Computed values

## RuPtNi4Si6 (Pmm2)
r2SCAN meta-GGA results
volume: 12 Å³ per atom